DFT (PBEsol) predicts that the lithium bismuth titanium oxide LiBiTi2O6 (space group R3, rhombohedral) (+3% isotropic strain within the (0001) plane) has a reciprocal of the direction-averaged inverse hole effective mass of 2.154 m_e, a strain energy Es of 16.06 meV/atom and a mean in-plane stress σ∥ (positive = tensile) of 7.726 GPa.

HSE06@PBE gives carbon dioxide (CO2) (space group P4_2/mnm, tetragonal) (under 9 GPa) a calculated VBM–CBM gap of 2.49 eV.

PBE+D3(BJ) predicts that titanium(IV) selenide (TiSe2) (space group P-3m1, trigonal) (constrained to the HfSe2 lattice) (remark: doubtful) has an average DOS within approximately ±0.2 eV of the Fermi level of 0.262 states/eV per atom.

revTPSS gives Al3B3N4As2 (space group P3m1, trigonal) (remark: doubtful: it includes the strain energy of another functional's geometry) an enthalpy of formation of -0.07 eV atom⁻¹.

DFT (r2SCAN) predicts that SrCaZr2O6 (space group I-42m) has a reciprocal of the direction-averaged inverse hole effective mass of 1.067 m_e.

WC predicts that ordered Cd0.5Zn0.5MoO4 (space group P2, monoclinic) (-0.8% isotropic strain within the (100) plane) has a calculated Eg^dir of 2.078 eV.

r²SCAN+rVV10 gives an ultrathin sheet of MoSnS2Te2 (constrained to the MoReS2Te2 lattice) a calculated VBM–CBM gap of 0.00 eV.

DFT (PBEsol) predicts that matlockite-type SrFBr (-3% [110] uniaxial strain, lateral dimensions fixed) has an electron effective mass m* of 0.32 m_e.

DFT (r2SCAN) gives B3NPAs (space group P3m1, trigonal) an enthalpy of formation of -0.12 eV atom⁻¹.

rev-vdW-DF2 predicts that InBN2 (space group Pmm2) has an enthalpy of formation of -0.03 eV atom⁻¹.

PBE+D3(BJ) gives β-indium(II) selenide (under 0.5 GPa) a wavenumber of the lowest-lying optical phonon at the Brillouin zone centre (negative if imaginary) of 19.56 1/cm.

DFT (PBEsol) predicts that wurtzite aluminum monophosphide (space group P6_3mc, hexagonal) has a Hill-averaged shear modulus GH of 44.08 GPa, a VRH Young's modulus of 113.1 GPa, a C11 of 152.1 GPa, a C12 of 61.23 GPa and a C13 of 45.92 GPa.